First-principles data

Mn$_{3}$In$_{2}$Si [Cmmm] / PBEsol+DMFT (remark: doubtful: the cells may differ in a second way, such as a distortion that only some of them made, so their differences needn't come from the stated change) / largest lasting moment of a d shell in the paramagnet: 3.290 μB / largest instantaneous moment of a d shell: 3.480 μB
SrLa2RuO6 [R-3] / PBEsol+DMFT / largest lasting moment of a d shell in the paramagnet: 1.739 μB / largest instantaneous moment of a d shell: 2.090 μB
Zr$_{3}$Pt$_{2}$NiSi$_{3}$ [P3m1] / PBEsol+DMFT / largest lasting moment of a d shell in the paramagnet: 0.025 μB / largest instantaneous moment of a d shell: 1.022 μB
Mn$_{7}$Pb [Fm$\bar{3}$m], keeping the Mn$_{7}$Ge lattice / PBEsol+DMFT / largest lasting moment of a d shell in the paramagnet: 3.571 μB / largest instantaneous moment of a d shell: 3.719 μB
Y$_{5}$NiSe$_{4}$ [I4/m] / PBEsol+DMFT / largest lasting moment of a d shell in the paramagnet: 0.033 μB / largest instantaneous moment of a d shell: 1.026 μB / mass enhancement of the quasiparticles: 1.020
rutile NbO$_{2}$ / PBEsol+DMFT / largest lasting moment of a d shell in the paramagnet: 0.160 μB / largest instantaneous moment of a d shell: 1.438 μB / mass enhancement of the quasiparticles: 1.176
Cs$_{4}$CrGeBr$_{12}$ [R$\bar{3}$m], -1.5% [0001] uniaxial strain / PBEsol+DMFT / largest lasting moment of a d shell in the paramagnet: 2.429 μB / largest instantaneous moment of a d shell: 2.787 μB
Hf3FeIr2 [P4/mmm], on the lattice of Hf3FeCo2 / PBEsol+DMFT / largest lasting moment of a d shell in the paramagnet: 0.596 μB / largest instantaneous moment of a d shell: 1.718 μB / mass enhancement of the quasiparticles: 1.403